First-principles data

Crystal & Space group & Method & Remark & Undoped conductivity over relaxation time (600 K) [×10¹⁸ per Ω m s] & Undoped conductivity over relaxation time (900 K) [×10¹⁸ per Ω m s] \\
\hline
CuScS2 & No. 156 & r2SCAN + spin-orbit coupling & The undoped crystal's own electrons and holes change the coefficient by 10 μV/K or more up to 10¹⁸ per cm³ at 900 K, and the second set's often at heavier doping and lower temperature too. Those values hang on the gap, and on giving electrons and holes the same relaxation time. r2SCAN usually makes a gap too narrow. HSE06 gives these bands a gap of 1.89 eV & 0.00031 & 0.020 \\